## IrY₂LaO₇ in No. 63
r2SCAN+rVV10 results
remark: doubtful: it includes the strain energy of another functional's geometry
alloy formation enthalpy from the Cmcm parent compounds La₃IrO₇ and Y₃IrO₇: -27.08 meV atom⁻¹